DFT results

compound; system; method; average Cu–NH3 bond length [Å]; number of hydrogen bonds accepted from the solute by outer-shell water molecules; number of H-bonds accepted from outer-shell waters
[Cu(NH3)5]²⁺ dissolved in water; square pyramidal, doublet; B3LYP-D4/C-PCM with 12 explicit outer waters; 2.123; 5; 0.00